Simulation summary

a Si vacancy near the interface of SiO2 on Si(111), 4.7 Å into the Si from interface 2, at a site bonded to 4 Si
functional: HSE06 hybrid DFT
remark: one site in one model; one charge is only metastable; this method missed its lab check
optical (vertical) transition level ε_opt(+1→0) above the valence band edge of Si: 0.19 eV
E_rel (q: +1 → 0, after the vertical transition): 0.29 eV
configuration coordinate displacement ΔQ for the +1/0 transition: 5.3 amu^½ Å

V_Si near the interface of Hf₀.₅Zr₀.₅O₂-capped SiO₂ on Si(001), in Si, 1.7 Å from interface 1 (upper Si(001) face in contact with SiO₂), site coordinated by 4 Si
functional: HSE06 hybrid DFT
remark: one site in one model; one charge is only metastable; a nearby site is lower; a lower state of another sort isn't counted; includes a wider rearrangement of the stack; not converged with the cell's size; this method missed its lab check
optical (vertical) transition level ε_opt(-1→-2) above the valence band edge of Si: 1.20 eV
E_rel (q: -1 → -2, after the vertical transition): 0.06 eV
optical (vertical) transition level ε_opt(-2→-1) above the valence band edge of Si: 0.84 eV
E_rel (q: -2 → -1, after the vertical transition): 0.30 eV
configuration coordinate displacement ΔQ for the -1/-2 transition: 4.9 amu^½ Å

O vacancy near the interfaces of HfO₂ over SiO₂ on Si(110), in a-SiO₂, 1.2 Å from the Si(110)/SiO₂ interface (top Si face, interface 1), site bonded to 2 Si
functional: HSE06 hybrid DFT
remark: one site in one model; one charge is only metastable; the defect moves or rebonds away from this site; this method missed its lab check; includes rebonding
optical (vertical) transition level ε_opt(-1→0) above the valence band edge of Si: 1.15 eV
E_rel (q: -1 → 0, after the vertical transition): 0.46 eV
configuration coordinate displacement ΔQ for the 0/-1 transition: 10.0 amu^½ Å

interstitial H near the interface of HfO2 on Si(001), 0.5 Å into the Si from interface 2, the lower (001) face of Si against HfO2, bonded to 1 O at charge +1, bonded to 2 Hf at charge -1
functional: HSE06 hybrid DFT
remark: one site in one model; one charge is only metastable; its depth differs with its charge; this method missed its lab check; includes rebonding
optical (vertical) transition level ε_opt(0→+1) above the valence band edge of Si: -0.06 eV
E_rel (q: 0 → +1, after the vertical transition): 2.37 eV
configuration coordinate displacement ΔQ for the +1/0 transition: 6.3 amu^½ Å